DFT results

Q: What does detailed balance with unit sticking on r2SCAN+rVV10//rev-vdW-DF2 give for cyclo[CH<sub>2</sub>CH<sub>2</sub>CH<sub>2</sub>CH<sub>2</sub>CH<sub>2</sub>CH<sub>2</sub>CH<sub>2</sub>CH<sub>2</sub>]* on Ir(111) (remark: the same calculation in rev-vdW-DF2 missed its lab check on binding energies)?
A: The log10 of the thermal desorption rate constant k<sub>des</sub> in s⁻¹ at 200 °C is 5.2, the log10 of the thermal desorption rate constant k<sub>des</sub> in s⁻¹ at 300 °C is 7.2 and the log10 of the thermal desorption rate constant k<sub>des</sub> in s⁻¹ at 400 °C is 8.6.

Task: estimate the r2SCAN+rVV10 result for nitrogen-doped ZrO<sub>2</sub>, monoclinic P21/c polymorph, 6.25% anion-site substitution, 3.12% of O sites vacant as compensation (variable-cell relaxation to zero stress, Zr<sub>32</sub>O<sub>58</sub>N<sub>4</sub> supercell) (remark: not checked against measurements).
Answer: ε<sub>∞</sub> (mean) 5.02

Task: estimate the rev-vdW-DF2 result for solid Cu2(C5H10NSe2)4 (C5H10NSe2 has SMILES CCN(CC)C(=[Se])[Se-]) (2 formula units per primitive cell of the P21/c molecular crystal).
Answer: crystal density 2.233 g cm⁻³ and lattice parameter along the unique axis 10.840 Å

Q: What does CCSD(T)//ωB97X-D3(BJ) give for the gas-phase ion-pair formation e⁻ + TeCl(NHMe) → Te(NHMe)⁺ + Cl⁻ + e⁻ (remark: not checked against measurements; a ground state's spin is unsure)?
A: The thermochemical threshold E<sub>th</sub>(0 K) is 6.90 eV.

Task: estimate the LAK on r2SCAN geometries result for an O atom (bonded to 3 Ga at 1.78 to 1.99 Å) in amorphous In-Ga-O with In:Ga = 1:5 (no defects, quench #2) (remark: such values missed their lab check; a learned potential made the glass).
Answer: C_Q(¹⁷O) 5.56 MHz

Q: What does HSE06 give for the Cr<sub>Ga</sub> defect in beta-Ga<sub>2</sub>O<sub>3</sub> (No. 12) (energetically preferred configuration in each charge state) (remark: the supercell may bias an open shell's anisotropy; not checked against measurements)?
A: The algebraically smallest eigenvalue of P<sub>ij</sub>, the elastic dipole tensor, in the +2 charge state with E<sub>F</sub> at the valence-band edge (positive if the crystal expands) is 0.3 eV, the intermediate principal value of the elastic dipole tensor (positive = expansive) for charge state +2, Fermi level at the VBM is 1.5 eV and the maximum principal elastic dipole, charge +2, E<sub>F</sub> − E<sub>VBM</sub> = 0 (positive for expansion) is 2.8 eV.

Task: estimate the HISS result for trivalent Si center back-bonded to two Si atoms and one O atom near the interface of Si(001)/SiO<sub>2</sub>/HfO<sub>2</sub> (0.6 Å into the Si from interface 1, the upper (001) face of Si against SiO2, total charge 0, reaction: Si-H + HCl → Si-Cl + H2) (remark: one path at one site in one model; not checked against measurements).
Answer: forward energy barrier 2.68 eV

Task: estimate the r2SCAN result for MgZn2-type Cd<sub>2</sub>Ca (r2SCAN-relaxed structure).
Answer: average Fermi velocity 6.89 ×10⁵ m/s